amorphous Ga-Zn oxide (Ga:Zn = 1:2), Zn atom (bonded to 3 O; to 4 O without the defect; 2.36 Å from the defect) at an O vacancy (charge 0; the missing O was bonded to 3 Ga and 1 Zn; nearest metals Ga at 1.6 Å, Ga at 1.7 Å, Ga at 2.1 Å, Zn at 2.4 Å and Ga at 3.1 Å) / HSE06 on r2SCAN geometries (remark: such values missed their lab check; a learned potential made the glass) / quadrupole coupling C_Q of ⁶⁷Zn: 48.9 MHz
wurtzite ZnO (space group P63mc), N on O's site next to a vacancy of Zn, charge -2, Cs symmetry, atom: the defect's N, with 3 Zn as neighbours / DFT (r2SCAN) / on-site force constant (stiffest axis, with all other atoms held): 20.0 eV/Å² / on-site force constant (middle axis, with all other atoms held): 18.9 eV/Å² / on-site force constant (softest axis, with all other atoms held): 4.73 eV/Å²
HfO2/SiO2 on Si0.5Ge0.5(001) pseudomorphically strained to Si, O vacancy (charge 0; 2.3 Å into the amorphous SiO2 from the Si0.5Ge0.5/SiO2 interface at the channel's upper face; nearest its centre are Si at 1.2 Å, Si at 1.4 Å and O at 2.2 Å) in a stack / PBEsol on HSE06 geometries (remark: atoms' shifts narrowly missed their lab check; one small model of the interface; the alloy is an ordered stand-in) / initial-state O 1s binding-energy shift caused by the defect (one atom 2.8 Å from the defect's centre): -0.04 eV / initial-state Si 2p binding-energy shift caused by the defect (one atom 3.3 Å from the defect's centre): -0.04 eV / initial-state Si 2p binding-energy shift caused by the defect (one atom 3.4 Å from the defect's centre): -0.02 eV / initial-state Si 2p binding-energy shift caused by the defect (one atom 3.5 Å from the defect's centre): 0.06 eV / initial-state O 1s binding-energy shift caused by the defect (one atom 3.7 Å from the defect's centre): -0.01 eV / initial-state O 1s binding-energy shift caused by the defect (mean over 2 atoms 3.8 Å from the defect's centre): -0.03 eV
solid Os(C9H12)(C6H10)(CO) (C9H12 has SMILES C1=CC2CC=CC(C1)C2, C6H10 has SMILES C=C(C)C(=C)C), hypothetical molecular crystal built by substitution into the Ru analogue's structure, P-1, 2 f.u. per primitive cell / rev-vdW-DF2 / mean Os-C bond length: 2.193 Å / shortest intermolecular C-H contact: 2.65 Å / shortest intermolecular O-H contact: 2.54 Å / shortest intermolecular H-H contact: 2.26 Å / shortest intermolecular Os-O contact: 4.25 Å
Ti(0001) with 3.4 Br/nm² on the terrace, etch step *TiBr3 + *Br → TiBr4(g) (the Ti is an adatom, and takes Br from the terrace), in-plane supercell area: 1.19 nm2 / r2SCAN+rVV10 (remark: r2SCAN+rVV10's magnetism here may be an artefact; the saddle may be that of another motion) / zero-point correction to the activation barrier (from an intermediate): 0.00 eV
thermal ALD of Rh on Rh(111) using RhH(CO)4 and HCHO, doses: 10 Pa for 2 s then 100 Pa for 10 s, with 5 s purges / a mean-field microkinetic model on r2SCAN+rVV10//rev-vdW-DF2 (worse than guessing on published processes) (remark: this model missed its lab check; the model has no sink for the precursor's carbon, so any that stays limits growth; the slab's lower magnetic state isn't used; unlimited, CVD-like growth from an endless supply of gas, with solid C favoured) / net Rh growth per cycle (100 °C): 0.72 atoms/nm²
bare Pt(111), ordered monolayer of the sulfonic acid C6H6O3S (R-SO3H → RSO3* + ½ H2, R = phenyl), 3.75 molecules per nm², 1 per cell / optB88-vdW on rev-vdW-DF2 geometries (remark: not checked against measurements; includes a rearrangement of the surface) / reaction energy per molecule (from the uncoated surface and the gas, negative if favourable): -0.92 eV
Ge-N bond breaking at the oxidized surface of germanium nitride (modeled by the cluster GeF3-NHGe(OH)3) by an aqueous F⁻ etchant, 3 added explicit waters, c(etchant) = 1 mol/L, along the associative path / ωB97M-V/SMD//B3LYP-D4 (remark: this method missed its lab check) / Gibbs energy of the fourth transition state relative to the separated reactants (Ge-N breaks, 25 °C): -48.3 kJ/mol / Gibbs energy of the product complex relative to the separated reactants (25 °C): -81.2 kJ/mol
amorphous In-Zn oxide (In:Zn = 5:1), In atom (bonded to 6 O; 3.44 Å from the defect) at an O vacancy holding one H (charge +1; as H on metal; the missing O was bonded to 3 In and 1 Zn; nearest metals In at 2.1 Å, In at 2.2 Å, In at 2.6 Å, Zn at 3.3 Å and In at 3.4 Å) / LAK on r2SCAN geometries (remark: such values missed their lab check, which had only other elements; a learned potential made the glass) / quadrupole coupling C_Q of ¹¹⁵In: 268 MHz
bare, unpassivated (1-102) surface of the α polymorph of Al2O3, surface Al atom (bonded to 5 O, and to S of the adsorbate; 0.2 Å below the adsorbate-free surface's top heavy atom) beside intact adsorbed EtSH, coverage 0.82 × 10¹⁴ cm⁻² / r2SCAN+rVV10 (remark: at best metastable, as a reacted form is lower) / shortest bond length Al-O: 1.78 Å / longest bond length Al-O: 2.04 Å / bond length Al-S (to the adsorbate): 2.44 Å
amorphous 1:1:4 indium-gallium-zinc oxide, Zn atom (bonded to 4 O; 2.28 Å from the defect) at an O vacancy with one H 3.6 Å away (charge -1; as H on metal; the missing O was bonded to 2 In and 2 Zn; the metals nearest to the vacant site are In at 1.8 Å, In at 2.1 Å, Zn at 2.3 Å, Zn at 2.4 Å and In at 3.5 Å) / DFT (r2SCAN) (remark: such values missed their lab check; a learned potential made the glass; it may ionize in a larger cell; metals trap two of the electrons, and in HSE06 such forms are almost never as stable as charge +1) / quadrupole coupling C_Q of ⁶⁷Zn: 22.2 MHz / field-gradient asymmetry η: 0.73
the reaction Zr(C2H5)Br3* + H* → ZrBr3* + C2H6* on Al-terminated D023-ZrAl3(110) / rev-vdW-DF2 / Zr-C distance in the transition state (breaking bond): 2.44 Å / C-H distance in the transition state (forming bond): 1.51 Å / magnitude of the transition state's imaginary frequency (rigid slab): 905 cm-1 / net Bader charge on the adsorbate in the transition state: -1.32 e / zero-point correction to the forward barrier: 0.00 eV
rhombohedral LaAlO3 (space group #167), Cr_Al, most stable geometry for each charge state / DD-r2SCAN (remark: not checked against measurements) / transition level above valence band (+2/+1): 0.61 eV
reaction Ir(EtCp)(chd)(g) + 9/2 CH3OH(g) → Ir(s) + 13/2 C2H4(g) + 9/2 HCHO(g), chd: 1,3-cyclohexadiene / CCSD(T) with measured sublimation enthalpies / reaction enthalpy at 298 K: 5.93 eV
bare GaN(10-10), surface Ga atom (bonded to H and 3 N; 0.2 Å above the adsorbate-free surface's top heavy atom) beside reacted SiH4 (split into SiH3 (on N) and H (on Ga)), coverage 1.01 per nm² / r2SCAN+rVV10 (remark: other products may be lower) / bond length Ga-H: 1.55 Å / shortest bond length Ga-N: 1.95 Å / longest bond length Ga-N: 2.03 Å
ordered Hf0.5Zr0.5O2 (space group #7), Y_Zr, polar orthorhombic phase, Hf and Zr in alternate (001) planes, charge 0, spin 1/2, about C1 symmetry, nucleus: O with 2 Hf at 2.05 to 2.28 Å and 1 Zr at 2.18 Å, 2.39 Å from the atom with the most spin / DD-PBE0 on HSE06 geometries (remark: a lower, rearranged state exists) / isotropic ¹⁷O hyperfine coupling a: -33.2 MHz / axial ¹⁷O hyperfine coupling b (A∥ = a + 2b): -45.1 MHz / quadrupole coupling eQVzz/h of ¹⁷O: -4.49 MHz / net spin on the atom (in its Voronoi cell): 0.277 electrons
P in place of Si at the coincidence heterointerface of tetragonal MoSi2(110) and pure Ti(0001), area per solute 0.71 nm², surface cell ratio 4:9, relative rotation 0.1°, residual Ti strain 2.8% / 2.5% / DFT (r2SCAN) (remark: not checked against measurements; an idealized interface, with no sites tried inside the Ti; a lower structure may exist; a lower, rearranged form isn't counted; the conductor would break within itself first) / free-surface segregation energy from a substitutional site in bulk MoSi2 (negative if bound) (solute on the MoSi2 fracture surface): -0.38 eV
F at the Σ5 (001) twist grain boundary in fcc Cu, one solute atom per 0.64 nm² / DFT (PBEsol) (remark: the same calculation in r2SCAN missed its lab check) / segregation energy from a substitutional site in bulk Cu (negative if bound) (most stable site): -0.69 eV
dissociation of adsorbed Ru(tmm)(CO)3 into adsorbed Ru(CO)3 and adsorbed tmm on Ru(10-15) bearing 8.9 O atoms per nm², 1.69 nm² cell, tmm: trimethylenemethane / harmonic transition-state theory on r2SCAN+rVV10//rev-vdW-DF2 (remark: the same calculation in rev-vdW-DF2 missed its lab check on clean surfaces' barriers; the layer has a lower arrangement that the search missed; the layer rearranges into a higher form than its reference, and a lower one may exist; the search may have missed a lower arrangement of the layer; may be too fast, as any rise to the separated fragments isn't counted) / log10 of the reaction probability per collision from the gas (300 °C, if the layer doesn't block it): 0.0
amorphous 3:1:1 indium-gallium-zinc oxide, O atom (neighbours Zn at 1.90 Å (which has 4 O), Zn at 1.91 Å (5 O), In at 2.01 Å (4 O); 1.8 Å from the defect) at an O vacancy with one H 4.0 Å away (charge -1; as H on metal; the missing O was bonded to 2 In and 2 Zn; the metals nearest to the vacant site are Ga at 1.6 Å, In at 1.6 Å, Zn at 2.1 Å, Ga at 3.2 Å and Zn at 3.4 Å) / HSE06 on r2SCAN geometries (remark: such values missed their lab check; a learned potential made the glass; it may ionize in a larger cell; metals trap two of the electrons, and in HSE06 such forms are almost never as stable as charge +1) / quadrupole coupling C_Q of ¹⁷O: 5.37 MHz / field-gradient asymmetry η: 0.15
N vacancy with added H and F near the interface of Si3N4 on Si(001), d_int = 0.1 Å (in Si, from interface #1) / TASK (remark: one site in one model; one charge is only metastable; the same calculation in HSE06 missed its lab check) / transition level above valence band of Si (0/-1): 1.18 eV
CO2 on hydroxylated bixbyite In2O3(111) with 3.4 bridging OH per nm², undissociated, 0.56 molecules/nm² / r2SCAN+rVV10 (remark: not checked against measurements; a bond of the surface opens) / adsorption energy (negative if bound): -1.01 eV
Fe_int inside the layer in free-standing InSe monolayer / rev-vdW-DF2 (remark: the same atoms are lower as another defect; not checked against measurements) / binding energy of the free neutral atom to the sheet (positive if bound): 2.79 eV
amorphous In-Ga oxide (In:Ga = 2:1), O atom (bonded to 2 In and 1 Ga; 2.68 Å from the defect) at an O vacancy holding two H (charge 0; as two H on metals; the missing O was bonded to 4 In; nearest metals In at 2.2 Å, In at 2.2 Å, In at 2.3 Å, In at 2.4 Å and Ga at 3.7 Å) / HSE06 on r2SCAN geometries (remark: such values missed their lab check; a learned potential made the glass) / quadrupole coupling C_Q of ¹⁷O: 5.93 MHz